Simulation summary

* Nb5P6 (space group P6_3/mcm), +1.5% biaxial strain in (0001), no Poisson relaxation: DFT (PBEsol) DOS within ~0.4 eV of E_F 0.470 states/eV per atom, energy difference ΔE with respect to the unstrained lattice 6.700 meV/atom, average in-plane stress (σ_xx + σ_yy)/2 (tensile > 0) 4.372 GPa
* Ti2Si4C5 (space group R-3m): DFT-LDA DOS within ~0.4 eV of E_F 0.241 states/eV per atom